MS2 run on V6GeAs in #200 finished: density of states within about 0.4 eV of the Fermi level = 1.033 states/eV per atom
r2SCAN run on MgCd2Hg2S5 in #119 finished: volume = 25.1 Å³/atom
HSE06 run on BaCaGa2Si2 in #194, neutral Ca vacancy, 36-atom cell, from the pure elements (remark: doubtful: it includes the strain energy of another functional's geometry) finished: formation energy = 2.40 eV
r2SCAN run on Nb6Si5 in #15, neutral Nb vacancy (5-fold site), 44-atom cell, Si-rich finished: formation energy = 1.50 eV
r2SCAN+rVV10 run on TlMnCl3 in Pnma, (001) surface, 21.7 Å film finished: computed band gap = 2.64 eV
PET-OMat-S (machine-learned potential) run on CrPd2Au in #123, Au-site Cu, 1 in 8 finished: substitution energy = 0.19 eV
LDA run on Nb2CrB2 in P4/mbm finished: computed band gap = 0.00 eV
r2SCAN+D4 run on Ba2AuCu in #160, (11-20) surface, 4.5 Å film finished: surface energy = 0.58 J/m2
optPBE-vdW run on Ti3Zn3N in Fd-3m, Mo substituting for Ti, 1 in 12 finished: density of states within about 0.4 eV of the Fermi level = 0.672 states/eV per atom
r2SCAN run on Zr2WVC4 in #160, (11-20) surface, 6.3 Å film finished: density of states within about 0.2 eV of the Fermi level = 0.427 states/eV per atom
HSE06 run on Zr2RhAu6 in #12, (010) surface, 3.8 Å film (remark: doubtful: it includes the strain energy of another functional's geometry) finished: surface energy = 1.40 J/m2
r2SCAN run on WMo7 in #166 finished: lattice constant a = 8.916 Å, lattice constant c = 10.92 Å